Computed values

[PBEsol on HSE06 geometries] tetragonal rutile SnO2, Y on the Sn site, charge +1, spin 1, about C2v symmetry, nucleus: Sn with 6 O at 2.04 to 2.08 Å, 4.76 Å from the atom with the most spin, mean of 4 alike (remark: not a gapped ground state in this method; the isotropic part lacks core polarization): Fermi contact term of the ¹¹⁹Sn hyperfine interaction = 18.2 MHz, ¹¹⁹Sn dipolar hyperfine coupling T (A∥ = a_iso + 2T) = -0.14 MHz
[DFT-r2SCAN] MoP in P-6m2, isolated [2-1-10] nanowire with a diameter of 1.91 nm, made, wire stoichiometry Mo32P32, 64 atoms in the 1D unit cell: fraction of bulk bonds broken in the ideal cut (bond cutoff 2.94 Å) = 12 %, undercoordinated atom fraction (as cut, before relaxation) = 38 %